Calculated properties

Calculations on GaN(0001) with three F for every four top Ga atoms and adsorbed SiCl4 (intact molecule, surface coverage 0.95 nm^-2) with r²SCAN+rVV10 (remark: partly dissociated, with a bond stretched by over 18%; the slab has an unscreened polarization field; at best metastable, as a reacted form is lower in r2SCAN+rVV10; a bond of the surface opens) yield a min. d(Cl–Ga), adsorbate Cl to surface Ga of 2.33 angstrom, a min. d(Si–F), adsorbate Si to surface F of 1.64 angstrom and a largest change in Si-Cl bond length on adsorption of 0.381 angstrom.